At the r²SCAN+D4 level, Mg4In2AsPN8 in Pm (remark: doubtful) shows a directionally averaged hole effective mass (harmonic mean) of 1.590 m₀. At the r2SCAN level, Ba$_{2}$AuS$_{2}$Br in R-3m (remark: doubtful) shows a directionally averaged hole effective mass (harmonic mean) of 3.076 m₀. At the LDA level, Zn$_{2}$HfGeO$_{6}$ in R3 (remark: doubtful) shows a directionally averaged hole effective mass (harmonic mean) of 1.313 m₀. At the SCAN level, Au2SiO3 in Cc (remark: doubtful) shows a directionally averaged hole effective mass (harmonic mean) of 1.517 m₀. According to r2SCAN, MgGaAlSe$_{3}$Te in P1 has a directionally averaged hole effective mass (harmonic mean) of 0.989 m₀, a G$_{H}$ of 20.12 GPa, a VRH Young's modulus of 51.00 GPa, a Poisson's ratio (Voigt–Reuss–Hill average) of 0.267, a longitudinal acoustic velocity (polycrystalline average) of 3.875 km/s and a transverse wave speed c$_{T}$ in a polycrystalline solid of 2.184 km/s. At the r2SCAN level, Ba$_{2}$PbSc$_{4}$O$_{9}$ in R-3m shows a directionally averaged hole effective mass (harmonic mean) of 1.404 m₀. According to mTASK, BeTl$_{2}$GeTe$_{4}$ in I-42m has a directionally averaged hole effective mass (harmonic mean) of 0.711 m₀. According to MS-PBEl, Cs$_{2}$RuO$_{2}$Cl$_{4}$ in I4/mmm has a directionally averaged hole effective mass (harmonic mean) of 4.320 m₀. At the WC level, ordered RbCl$_{0.8}$I$_{0.2}$ in I4/mmm shows a directionally averaged hole effective mass (harmonic mean) of 0.989 m₀. According to r2SCAN, Cd$_{2}$BiSbO$_{6}$ in R3 has a directionally averaged hole effective mass (harmonic mean) of 2.188 m₀, a G$_{H}$ of 43.07 GPa, a VRH Young's modulus of 115.9 GPa, an elastic stiffness c11 of 227.2 GPa, an elastic stiffness c12 of 134.6 GPa and an elastic stiffness c13 of 80.13 GPa. According to r²SCAN+D4, BaAl2S4 in I422 (remark: doubtful) has a directionally averaged hole effective mass (harmonic mean) of 1.797 m₀. At the rVV10 level, a two-dimensional crystal of SnGeS$_{2}$Se$_{2}$ in P2$_{1}$/m (4 layers) (remark: doubtful: the gap is so narrow that the bands may be inverted) shows a directionally averaged hole effective mass (harmonic mean) of 0.479 m₀. At the rVV10 level, a sheet of alpha-ZrNCl in Pmmn (3 layers) shows a directionally averaged hole effective mass (harmonic mean) of 0.483 m₀. According to optPBE-vdW, MgZrO$_{3}$ in Pnma has a directionally averaged hole effective mass (harmonic mean) of 0.897 m₀. According to PBEsol, BaSrUNiO6 in F-43m (remark: doubtful) has a directionally averaged hole effective mass (harmonic mean) of 1.931 m₀ and a maximum site-projected spin moment of 1.446 μB. According to PBEsol+D3, Cs2LaAgI6 in P-3m1 has a directionally averaged hole effective mass (harmonic mean) of 1.026 m₀.